Computed values

[r²SCAN] amorphous In-Ga-Zn-O (In:Ga:Zn = 10:1:1), O atom (bonded to 4 In; 3.68 Å from the defect) at interstitial H (charge -1; as a hydroxyl; nearest metals In at 2.6 Å, Ga at 2.7 Å, In at 2.7 Å, In at 2.7 Å and In at 2.8 Å) (remark: not checked against measurements; a learned potential made the glass; it may ionize in a larger cell; metals trap two of the electrons, and in HSE06 such forms are almost never as stable as charge +1; without the cell's charged background, about 0.2 eV higher per unit of positive charge; with the core hole its sign may differ): initial-state O 1s binding-energy shift (relative to its element's mean in the defect-free film) = 0.15 eV, initial-state O 1s binding-energy shift (relative to the same atom without the defect) = 0.06 eV
[PBEsol on r2SCAN geometries] Ir interstitial in a-TiN, optimized from starting points in the largest free-volume pockets, avg. over sites (remark: not checked against measurements; a learned potential made the glass): solution energy (against bulk Ir) = 0.81 eV
[HSE06-D3(BJ)//r2SCAN+rVV10] β-Si₃N₄(101̄0) surface with 4.5 NH₂/nm² and 4.5 NH/nm², reaction N-H* + Hf(NMe2)4 → N-Hf(NMe2)3* + HNMe2 (first ligand exchange), 1.32 nm² slab cell (remark: not checked against measurements): adsorption energy before reaction (negative if bound) = -1.17 eV, reaction energy (from the separated reactants to the separated products) = -0.92 eV, reaction energy (from the separated reactants to the separated products, at the best site found) = -1.22 eV, reaction energy (from the separated reactants to the adsorbed products, before desorption) = -1.72 eV, desorption energy of the gaseous product = 0.80 eV
[r²SCAN] amorphous TaB₂ with one Ta atom replaced by W, avg. over sites (remark: a learned potential made the glass): Bader charge of W = 0.91 e, Bader volume of W = 13.7 Å³, magnetic moment of W = 0.0 μB, distance from W to its nearest atom = 2.20 Å
[RPBE ΔSCF on r2SCAN+rVV10 geometries] bare, unpassivated (110) RuAl, surface Ru atom (bonded to 6 Al and 4 Ru, and to N of the adsorbate; 0.2 Å above the adsorbate-free surface's top heavy atom) beside intact adsorbed tBuNH2, at a coverage of 1.00/nm² (remark: its lab check passed, but had no case like this; its calibration, in a metal, may not carry over): core-level Ru 3d5/2 binding energy (from the Fermi level, calibrated to one measured line) = 278.88 eV
[optB88-vdW//rev-vdW-DF2] Si* + MoOCl₄* → SiCl* + MoOCl₃* on Si-terminated tetragonal MoSi₂(112) (remark: this method puts whole depositions too far uphill; the surface itself rearranges): reaction energy (each species adsorbed separately) = -0.66 eV
[r2SCAN+rVV10] methylated amorphous SiO₂ as a model for SiOCH, with 2.8 Si–CH₃ nm⁻² and 1.4 OH nm⁻², full inhibitor layer of butylamine (bound by BuNH2 + OH* → C4H10N* + H2O), 1.45 nm² supercell, coverage of 0.7 molecules/nm² (remark: another form might fill its gaps; one patch of a glass that a learned potential made; the slab may have a lower form; this layer may not form): fraction of the surface covered by the molecules' van der Waals spheres = 0.22, diameter of the widest opening = 9.0 Å, mean height of the molecules' top atoms above the surface = 0.9 Å
[ωB97M-V/SMD//B3LYP-D4 with no outer waters] [Sb(H₃SiO₄)(OH)₂(H₂O)] species in an aqueous medium, seesaw, singlet, ligand bound by 1 O, protonated at O ×3; ligand, in any protonation state: silicate: HOMO energy = -10.066 eV, LUMO energy (may be a diffuse state) = 0.721 eV, continuum solvation energy = -171.5 kJ/mol, dipole moment = 15.87 D
[RPBE] pseudomorphic Nb on Pd(111) (remark: the same calculation in r2SCAN+rVV10 missed its lab check on wetting; the slab's magnetism may be an artefact): energy per atom to add monolayer 3 from the unstrained bulk metal = 0.21 eV
[r2SCAN ΔSCF] bixbyite In2O3 (space group Ia-3), Mg on In's site next to Si on In's site, charge 0, on the In site with 6 O at 2.13 to 2.23 Å, atom: O with 1 Si at 1.66 Å and 2 In at 2.36 Å, 1.7 Å from the defect (remark: such values missed their lab check): core-level O 1s binding-energy shift (relative to the perfect crystal) = 0.23 eV, initial-state part of the O 1s shift (relative to the perfect crystal) = -0.27 eV, final-state (screening) part of the O 1s shift (relative to the perfect crystal) = 0.50 eV
[PBE0-D3(BJ)//ωB97X-D3(BJ)] the gas-phase ion-pair formation e⁻ + SF4Cl → SF3Cl⁺ (as loosely held pieces) + F⁻ + e⁻ (remark: not checked against measurements): thermochemical threshold energy at 0 K = 9.18 eV
[PBEsol on rescaled r2SCAN geometries] W (space group Im-3m), interstitial H, most stable site, H next to 4 W, H taken from H2 gas: solution energy (without zero-point energy) = 0.80 eV, solution energy (with zero-point energy from r2SCAN) = 0.93 eV
[PBEsol + non-self-consistent spin-orbit coupling on rescaled r2SCAN geometries] Ta (space group #229), freestanding (111) thin film (t = 0.48 nm), thickness 5 ML, temperature 300 K, current direction [12̄1] (remark: not checked against measurements; functionals differ widely on its moments): ballistic conductance per width (Fermi level shifted by -0.2 eV) = 4.30 G₀/nm, ballistic conductance per width (Fermi level shifted by -0.1 eV) = 3.99 G₀/nm, ballistic conductance per width (Fermi level shifted by +0.1 eV) = 4.85 G₀/nm, ballistic conductance per width (Fermi level shifted by +0.2 eV) = 4.91 G₀/nm
[HSE06 on r2SCAN+rVV10 geometries] free-standing Hf₀.₅Zr₀.₅O₂ slab (parent phase: tetragonal P42/nmc, orientation: (101), cation layers: 2), orientation referred to a 3.6 Å × 3.6 Å × 5.2 Å cell, cation planes alternately Hf and Zr, 4 surface O per 45 Å² on each face replaced with 2 F apiece (remark: not checked against measurements; the film left that phase as it relaxed, and what it became depends on the search; the phase may yet survive in DFT; the k-mesh can miss a band edge): ionisation energy (mean of both faces) = 11.14 eV, electron affinity (mean of both faces) = 4.40 eV, theoretical band gap (counting any surface states) = 6.74 eV
[PBE0-D3(BJ)//ωB97X-D3(BJ)] gas-phase dissociative ionization e⁻ + SiEt3Cl → SiEt2Cl + C2H5⁺ + 2 e⁻ (remark: not checked against measurements): thermochemical threshold energy at 0 K = 11.77 eV
[scalar-relativistic PBE0] single gas-phase pair of neutral Li and Hf atoms, zero of energy at infinitely separated atoms, lowest electronic state obtained (remark: not checked against measurements; lacks spin-orbit coupling, which matters here): interaction energy (2.2 Å apart) = -0.021 eV, interaction energy (2.4 Å apart) = -0.338 eV